| Crystal | Case | Theory | Remark | Energy relative to the polar Pca21 phase [meV per formula unit] |
|---|---|---|---|---|
| non-polar Pbcn phase of HfO2 with 6.25% of the cations replaced by Ba and 6.25% by Mo | cell and ions relaxed to zero stress, single Hf28Ba2Mo2O64 SQS cell | r2SCAN | not checked against measurements | -21.8 |